crystal, symmetry, method, result, experiment
Mg2Pd5, C2/c, DFT-r2SCAN, density 9.00 g/cm3; energy relative to competing phases 29 meV atom⁻¹; cohesive energy E_c 3.91 eV atom⁻¹; D(E_F) 0.35 per eV per atom, -
ZrTiSi₂, Pmn2₁, DFT-r2SCAN, density 5.00 g/cm3; energy relative to competing phases 20 meV atom⁻¹; cohesive energy E_c 5.80 eV atom⁻¹; D(E_F) 0.24 per eV per atom, -
Zr₃CuN, Cmcm, DFT-r2SCAN, density 7.04 g/cm3; cohesive energy E_c 6.10 eV atom⁻¹; D(E_F) 0.663 per eV per atom, -
LaMo2O6, P21, r2SCAN+U, density 5.64 g/cm3; energy relative to competing phases 71 meV atom⁻¹, -
Sc₄AsS₃, I4/mmm, DFT-PBEsol, density 4.10 g/cm3; energy relative to competing phases 13 meV atom⁻¹; D(E_F) 0.44 per eV per atom, -
CaZrN2, R-3m, DFT-r2SCAN, density 4.98 g/cm3; energy relative to competing phases -158 meV atom⁻¹; cohesive energy E_c 6.10 eV atom⁻¹, -
Sr₂AlO₃F, P4/nmm, DFT-r2SCAN, density 4.88 g/cm3; energy relative to competing phases 17 meV atom⁻¹; cohesive energy E_c 5.80 eV atom⁻¹, -
TlPt₂S₃, P-3m1, DFT-r2SCAN, density 8.56 g/cm3; energy relative to competing phases -38 meV atom⁻¹; cohesive energy E_c 4.27 eV atom⁻¹, -
Pb₂O₃, P2₁/c, DFT-r2SCAN, density 9.80 g/cm3; energy relative to competing phases 6 meV atom⁻¹; cohesive energy E_c 3.90 eV atom⁻¹, density 10.05 g/cm³ (298 K)
LaCuGa₃, I4mm, DFT-r2SCAN, density 7.17 g/cm3; energy relative to competing phases -33 meV atom⁻¹; cohesive energy E_c 3.88 eV atom⁻¹; D(E_F) 0.32 per eV per atom, -
Sr₃Al₂N₄, Pnna, DFT-r2SCAN, density 4.39 g/cm3; energy relative to competing phases -31 meV atom⁻¹; cohesive energy E_c 4.74 eV atom⁻¹, "Sr3Al2N4 (orthorhombic): density 4.38 g/cm³ (single crystal, calculated from lattice parameters)"
Sr₃P₁₄, P2₁/c, DFT-r2SCAN, density 2.85 g/cm3; energy relative to competing phases 3 meV atom⁻¹; cohesive energy E_c 3.67 eV atom⁻¹, -
Th₄P₃S, R-3m, DFT-r2SCAN, density 8.81 g/cm3; energy relative to competing phases 6 meV atom⁻¹; cohesive energy E_c 6.44 eV atom⁻¹; D(E_F) 0.61 per eV per atom, -
Ta₃GaSi, Cmmm, DFT-r2SCAN, density 13.30 g/cm3; energy relative to competing phases 22 meV atom⁻¹; cohesive energy E_c 6.80 eV atom⁻¹; D(E_F) 0.29 per eV per atom, -
AgCd₂InSe₄, I-42m, r2SCAN+rVV10, density 5.66 g/cm3; energy relative to competing phases 1 meV atom⁻¹; cohesive energy E_c 3.02 eV atom⁻¹, -
FeCoSi, Pnma, DFT-PBEsol, density 7.66 g/cm3; energy relative to competing phases 59 meV atom⁻¹, -
SrSiN₂, P2₁/c, DFT-r2SCAN, density 4.33 g/cm3; energy relative to competing phases -90 meV atom⁻¹; cohesive energy E_c 5.40 eV atom⁻¹, -
TiCoBi, F-43m, DFT-r2SCAN, density 9.77 g/cm3; energy relative to competing phases 1 meV atom⁻¹; cohesive energy E_c 4.17 eV atom⁻¹, -
SmRhGe₃, I4mm, DFT-r2SCAN, density 8.17 g/cm3; energy relative to competing phases 12 meV atom⁻¹; D(E_F) 0.28 per eV per atom, -
TlCu₄S₃, P4/mmm, DFT-r2SCAN, density 6.58 g/cm3; energy relative to competing phases 6 meV atom⁻¹; cohesive energy E_c 3.62 eV atom⁻¹; D(E_F) 0.45 per eV per atom, -
Na4CuO3, Cc, r2SCAN+U+rVV10, density 2.97 g/cm3; energy relative to competing phases 39 meV atom⁻¹, -
Ni3Ir2, R-3m, DFT-r2SCAN, density 14.98 g/cm3; energy relative to competing phases 58 meV atom⁻¹; cohesive energy E_c 5.60 eV atom⁻¹; D(E_F) 1.04 per eV per atom, -
C₂H₆S₂, P2₁/c, r2SCAN+D4, density 1.35 g/cm3; energy relative to competing phases 53 meV atom⁻¹, -
LiC5H3O4N2·H2O, P1, DFT-r2SCAN, density 1.72 g/cm3; energy relative to competing phases 81 meV atom⁻¹; cohesive energy E_c 5.01 eV atom⁻¹, -
Li2Fe2Si4O11, P-1, r2SCAN+U, density 3.28 g/cm3; energy relative to competing phases 5 meV atom⁻¹, -
half-Heusler ScAuSn, F-43m, DFT-r2SCAN, density 8.87 g/cm3; energy relative to competing phases -167 meV atom⁻¹; cohesive energy E_c 4.42 eV atom⁻¹, -
Sc2Ni12P7, P-6, DFT-r2SCAN, density 6.82 g/cm3; energy relative to competing phases -27 meV atom⁻¹; cohesive energy E_c 4.97 eV atom⁻¹; D(E_F) 0.52 per eV per atom, -
CsTe4, P21/c, r2SCAN+rVV10, density 5.27 g/cm3; energy relative to competing phases 0 meV atom⁻¹; cohesive energy E_c 2.64 eV atom⁻¹, -
TiAsTe, Immm, DFT-r2SCAN, density 6.81 g/cm3; energy relative to competing phases 14 meV atom⁻¹; D(E_F) 0.12 per eV per atom, -
rutile TiO₂, P4₂/mnm, r2SCAN+U, density 4.23 g/cm3; energy relative to competing phases 8 meV atom⁻¹, "density 4.23 g/cm³ (rutile, from specific gravity)"
Al₂VF₉, P-3m1, r2SCAN+U, density 3.04 g/cm3; energy relative to competing phases 22 meV atom⁻¹, -
FeSb₂O₄, P4₂/mbc, r2SCAN+U, density 5.40 g/cm3; energy relative to competing phases -15 meV atom⁻¹, "density 5.53 g/cm³ (schafarzikite, single crystal)"